* Al5P2AsSb2 (space group Imm2): r²SCAN+rVV10 (remark: doubtful: it includes the strain energy of another functional's geometry) ΔEf -0.45 eV per atom
* rhombohedral C2 Cr2 N5 Ti5 (space group No. 160): MS-PBEl (remark: doubtful: it includes the strain energy of another functional's geometry) ΔEf -1.12 eV per atom
* Nb5Se4 (space group I4/m): DFT (PBEsol) ΔEf -0.78 eV per atom
* tetragonal K2 Na1 Nb1 O4 (space group No. 82): DFT (PBEsol) ΔEf -2.21 eV per atom